{"formula": "methylated amorphous SiO2 (a model of SiOCH), with 2.8 Si-CH3 and 1.4 OH per nm², carrying the product of O-H* + Ru(tmm)(CO)3 → O-Ru(CO)3(tmm·H)*", "case": "reaction Ru(CO)3(tmm·H)* + H2 → RuH(CO)3* + tmm·H2, 1.45 nm² cell, gas at 10 Pa", "xc": "transition-state theory on optB88-vdW//r2SCAN+rVV10", "remark": "not checked against measurements; one patch of a glass that a learned potential made; the precursor's own reaction is doubtful; the slab may have a lower form", "Arrhenius E_a of the reaction from the adsorbed state at 250 °C [eV]": 1.16, "log k (base 10, k in s⁻¹) for the surface reaction from the adsorbed state at 250 °C": -0.8, "log10 of the reverse rate constant in s⁻¹ at 250 °C": -2.5, "k_B T² d ln k_des/dT for the gaseous product at 250 °C [eV]": 1.41, "log10(k_des/s⁻¹) of the gaseous product at 250 °C": 4.0, "log10 of the reaction probability at 250 °C": -13.4}
{"formula": "amorphous Si3N4, surface groups: 4.3 NH2/nm² + 4.3 NH/nm²", "case": "reaction N-H* + HfCp(NMe2)3 → N-Hf(C5H5)(NMe2)2* + HNMe2 (HfCp(NMe2)3 = (cyclopentadienyl)tris(dimethylamido)hafnium) at a full inhibitor layer of acetic acid (bound by AcOH + NH2* → C2H3O2* + NH3; 4.3 per nm²), supercell area 1.16 nm², p_gas = 10 Pa", "xc": "transition-state theory on rev-vdW-DF2//r2SCAN+rVV10", "remark": "not checked against measurements; from a constrained structure, not a true saddle; its edge-sharing tetrahedra may be unusually reactive; one patch of a glass that a learned potential made; the slab has a lower form; with estimated vibrations", "Arrhenius E_a of the reaction from the adsorbed state at 250 °C [eV]": 2.13, "log k (base 10, k in s⁻¹) for the surface reaction from the adsorbed state at 250 °C": -9.5, "log10 of the reaction probability at 250 °C": -25.2}